First-principles data

Formula & System & Functional & Result \\
\hline
[Co(C2H7NO)(OH)(H2O)3]+ in aqueous media & octahedral, quartet, ligand bound by 1 alcohol OH and 1 amine N, protonated at coordinated alcohol O; ligand, in any protonation state: ethanolamine & B3LYP-D4/C-PCM with 12 explicit outer waters & average Co–N(amine) bond length 2.137 angstrom; mean bond length from Co to the ligand's alcohol OH 2.220 Å; mean Co–O(hydroxido) bond length 2.043 angstrom; average Co–O_w bond distance 2.173 angstrom; number of hydrogen bonds donated to outer-sphere water molecules 7; no. of H-bonds accepted from outer H₂O 5 \\
uncharged aqueous species [Co(C3H5NO2S)(H2O)3] & octahedral, quartet, ligand bound by 1 amine N, 1 carboxyl O and 1 thiol S; ligand, in any protonation state: L-cysteinate & B3LYP-D4/C-PCM with 12 explicit outer waters & average Co–N(amine) bond length 2.140 angstrom; d_av(Co–O_carboxyl) 2.204 angstrom; mean bond length from Co to the ligand's thiol S 2.445 Å; average Co–O_w bond distance 2.174 angstrom; number of hydrogen bonds donated to outer-sphere water molecules 7; no. of H-bonds accepted from outer H₂O 7 \\